ordered AgBr₀.₅I₀.₅ (C2/m), +3.6% shear, axes [010] and [100]
functional: GFN1-xTB (tight binding)
calculated energy band gap: 1.61 eV